First-principles data

monoclinic ZrO2 (space group P21/c), F on O's site, charge 0, spin 1/2, on the O site with 3 Zr at a mean 2.09 Å, about C1 symmetry, nucleus: Zr with 6 O at 2.09 to 2.29 Å and 1 F at 2.22 Å, with the most spin by HSE (remark: hardly checked against measurements for such a metal; much of the isotropic part may be the PAW potential's error; the isotropic part is numerically unsure by about 3 MHz; the orbital term is left out, and may be large; the isotropic part lacks core polarization) -> zirconium-91 principal hyperfine coupling (smallest in magnitude) 35.7 MHz, A(⁹¹Zr) principal value (middle in magnitude) 62.0 MHz, A(⁹¹Zr) principal value (largest in magnitude) 74.8 MHz